DFT results

## α-quartz SiO₂ (space group No. 154), vacancy–tin complex (V_O–Sn_Si), charge +1, spin 1/2, about C1 symmetry, nucleus: O with 1 Si at 1.60 Å and 1 Sn at 1.93 Å, 1.93 Å from the atom with the most spin
HSE06 results
remark: this charge is never the stable one
¹⁷O principal hyperfine coupling constant (smallest in magnitude): -51.9 MHz
principal component of A(¹⁷O) with the second-largest magnitude: -52.5 MHz
¹⁷O A-tensor eigenvalue of largest magnitude: -86.9 MHz
core spin-polarisation contribution to A_iso(¹⁷O): 8.13 MHz